Computed values

When a neutral F vacancy in a sheet of YFBr2 (36-atom cell) is calculated with PBEsol, the calculated widest gap in the density of states around E_F is 3.306 eV and the calculated energy of the lowest unoccupied state relative to the highest occupied state is 0.286 eV.
We ran r2SCAN on cadmium on the gadolinium site in fergusonite GdTaO₄ (space group C2/c) (site fraction 1/4) (remark: doubtful: the cell isn't fully relaxed) and found that its calculated widest gap in the density of states around E_F is 4.418 eV and its calculated energy of the lowest unoccupied state relative to the highest occupied state is 0.000 eV.
We ran DD-r2SCANH on strontium on the barium site (6-fold site) in Ba₂Ca₂PBiO (space group I4mm) (site fraction 1/10) and found that its calculated widest gap in the density of states around E_F is 1.294 eV and its calculated energy of the lowest unoccupied state relative to the highest occupied state is 1.294 eV.
When iodine on the bromine site in zinc blende LiBr (site fraction 1/27) is calculated with HSE06, the calculated widest gap in the density of states around E_F is 5.770 eV and the calculated energy of the lowest unoccupied state relative to the highest occupied state is 5.770 eV. Experimentally, undoped LiBr (NaCl structure, Fm-3m) has a band gap of 7.95 eV.